Computed values

formula, space group, system, method, result
CaF2 (calcium difluoride), Pnma, S at an interstitial site, "the study of a defect (r²SCAN, against HSE06's band edges)", "defect's formation energy in mid-gap, under the growth that favours it 5.24 eV; interstitial's formation energy in mid-gap, from its element 5.24 eV"
AgZn2InTe4, I-42m, substitutional Sn on the Zn site, "the study of a defect (r²SCAN, against HSE06's band edges)", "defect's formation energy in mid-gap, under the growth that favours it 0.98 eV"
BN, F-43m, Fe on B's site, "the study of a defect (r²SCAN, against HSE06's band edges)", "defect's formation energy in mid-gap, under the growth that favours it 5.71 eV"
LiSrN, P42/mmc, substitutional O on the N site, "the study of a defect (r²SCAN, against HSE06's band edges)", "defect's formation energy in mid-gap, under the growth that favours it -0.08 eV"
2H-SiC, P63mc, Ga on Si's site, "the study of a defect (r²SCAN, against HSE06's band edges)", "defect's formation energy in mid-gap, under the growth that favours it 1.12 eV"
Al7BN8, Cm, Co at an interstitial site, "the study of a defect (r²SCAN, against HSE06's band edges)", "defect's formation energy in mid-gap, under the growth that favours it 2.93 eV; mid-gap cost of interstitial Co from its element 2.93 eV"
Cd2SnSiAs4, I-4, substitutional Ge on the As site, "the study of a defect (r²SCAN+rVV10, against HSE06's band edges)", "defect's formation energy in mid-gap, under the growth that favours it 0.91 eV"
Ga4SnSb2Te, I-42m, interstitial Zn, "the study of a defect (r²SCAN+rVV10, against HSE06's band edges)", "defect's formation energy in mid-gap, under the growth that favours it 2.02 eV; interstitial's formation energy in mid-gap, from its element 1.78 eV"
β-indium(II) selenide, P63/mmc, substitutional Au on the In site, "the study of a defect (r²SCAN+rVV10, against HSE06's band edges)", "defect's formation energy in mid-gap, under the growth that favours it 1.54 eV"
o-trizirconium tetranitride, -, H at an interstitial site, "the study of a defect (r²SCAN, against HSE06's band edges)", "defect's formation energy in mid-gap, under the growth that favours it 0.68 eV"
tetragonal SiS2, I-42d, Nb on Si's site, "the study of a defect (r²SCAN, against HSE06's band edges)", "defect's formation energy in mid-gap, under the growth that favours it 1.70 eV"
protoenstatite (magnesium metasilicate), -, S at an interstitial site, "the study of a defect (r²SCAN, against HSE06's band edges)", "defect's formation energy in mid-gap, under the growth that favours it 3.66 eV; interstitial's formation energy in mid-gap, from its element 3.66 eV"
Sb2Te3 (antimony tritelluride), C2/m, Cl at an interstitial site, "the study of a defect (r²SCAN+rVV10, against HSE06's band edges)", "defect's formation energy in mid-gap, under the growth that favours it 1.17 eV; interstitial's formation energy in mid-gap, from its element -0.25 eV"
ZrMoO5, C2/c, vacancy on the O sublattice, "the study of a defect (r²SCAN, against HSE06's band edges, with one trapped carrier's self-interaction removed)", "defect's formation energy in mid-gap, under the growth that favours it -0.38 eV"
Ga2SiSe, I-42d, C at an interstitial site, "the study of a defect (r²SCAN, against HSE06's band edges)", "defect's formation energy in mid-gap, under the growth that favours it 4.09 eV; interstitial's formation energy in mid-gap, from its element 3.49 eV"
Sr2Zr7O16, R-3, S at an interstitial site, "the study of a defect (r²SCAN, against HSE06's band edges)", "defect's formation energy in mid-gap, under the growth that favours it 4.41 eV; interstitial's formation energy in mid-gap, from its element 3.88 eV"
Cu10Hg3Zn2Sn5S20, C2, Co on Cu's site, "the study of a defect (r²SCAN, against HSE06's band edges)", "defect's formation energy in mid-gap, under the growth that favours it 0.20 eV"
MgCd3O4, P-43m, Ni at an interstitial site, "the study of a defect (r²SCAN, against HSE06's band edges)", "defect's formation energy in mid-gap, under the growth that favours it -0.19 eV; interstitial's formation energy in mid-gap, from its element -0.19 eV"
Al8SbAs7, F-43m, substitutional Cd on the Al site, "the study of a defect (r²SCAN, against HSE06's band edges, with one trapped carrier's self-interaction removed)", "defect's formation energy in mid-gap, under the growth that favours it 1.06 eV; defect's formation energy in mid-gap on its cheapest site, under the growth that favours it 0.75 eV"
Ag2CuAsO4, P1, Li at an interstitial site, "the study of a defect (r²SCAN, against HSE06's band edges)", "defect's formation energy in mid-gap, under the growth that favours it 1.20 eV; interstitial's formation energy in mid-gap, from its element -2.43 eV"
Ba4In2Te2Se5, P4/mbm, Mg on In's site, "the study of a defect (r²SCAN+rVV10, against HSE06's band edges, with one trapped carrier's self-interaction removed)", "defect's formation energy in mid-gap, under the growth that favours it -0.06 eV"
MgHg4S5, I-4m2, Fe at an interstitial site, "the study of a defect (r²SCAN+rVV10, against HSE06's band edges)", "defect's formation energy in mid-gap, under the growth that favours it 0.37 eV; interstitial's formation energy in mid-gap, from its element -0.37 eV"
TiGeO4, Cmmm, substitutional Pt on the Ti site, "the study of a defect (r²SCAN, against HSE06's band edges)", "defect's formation energy in mid-gap, under the growth that favours it 0.52 eV"
CdInPSe, R3m, substitutional Fe on the In site, "the study of a defect (r²SCAN+rVV10, against HSE06's band edges)", "defect's formation energy in mid-gap, under the growth that favours it 1.67 eV"
In2TeS5, P1, interstitial Li, "the study of a defect (r²SCAN+rVV10, against HSE06's band edges)", "defect's formation energy in mid-gap, under the growth that favours it 0.26 eV; interstitial's formation energy in mid-gap, from its element -2.55 eV"
As4Se3 (tetraarsenic triselenide), Pnma, substitutional P on the Se site, "the study of a defect (r²SCAN+rVV10, against HSE06's band edges)", "defect's formation energy in mid-gap, under the growth that favours it 1.00 eV; defect's formation energy in mid-gap on its cheapest site, under the growth that favours it 0.88 eV"
CdZn4Te5, P3m1, Sb on Te's site, "the study of a defect (r²SCAN+rVV10, against HSE06's band edges, with one trapped carrier's self-interaction removed)", "defect's formation energy in mid-gap, under the growth that favours it 0.52 eV"
Sc2Ge2O7, Fd-3m, interstitial F, "the study of a defect (r²SCAN, against HSE06's band edges)", "defect's formation energy in mid-gap, under the growth that favours it 2.49 eV; interstitial's formation energy in mid-gap, from its element -0.50 eV"
Ag2Al2SeS3, C2, substitutional Cr on the Al site, "the study of a defect (r²SCAN, against HSE06's band edges)", "defect's formation energy in mid-gap, under the growth that favours it 1.29 eV"
Al2Ge2O7, C2/c, Ar at an interstitial site, "the study of a defect (r²SCAN, against HSE06's band edges)", "defect's formation energy in mid-gap, under the growth that favours it 3.25 eV; interstitial's formation energy in mid-gap, from its element 3.25 eV"
As2O3 (diarsenic trioxide), P21, Cl at an interstitial site, "the study of a defect (r²SCAN+rVV10, against HSE06's band edges, with one trapped carrier's self-interaction removed)", "defect's formation energy in mid-gap, under the growth that favours it 1.09 eV; interstitial's formation energy in mid-gap, from its element -0.11 eV"
Bi2MoO6, Aea2, substitutional Pb on the Bi site, "the study of a defect (r²SCAN, against HSE06's band edges)", "defect's formation energy in mid-gap, under the growth that favours it 0.75 eV"